DFT results

## rock-salt ScP [Fm-3m], (001) surface, 8.0 Å film
DFT (LDA) results
surface energy per unit area: 1.00 J m⁻²

## wurtzite AlN(10-10) surface, 16.2 Å film
DFT (LDA) results
remark: doubtful: it includes the strain energy of another functional's geometry
surface energy per unit area: 2.44 J m⁻²

## GeSi2N4 [P2_1/m], vanadium on the Si site (site 1 of 2), 1 in 8
DFT (PBEsol) results
substitution energy: 1.87 eV

## Sb2Se3, I_Se (site 1 of 3) in a sheet, 16.7% I
DFT (LDA) results
remark: doubtful: the moment doesn't fit the electron count, so bands are partly filled on this k-mesh
total spin magnetic moment of the cell: 0.714 μ_B
max. atomic spin moment m_s: 0.191 μ_B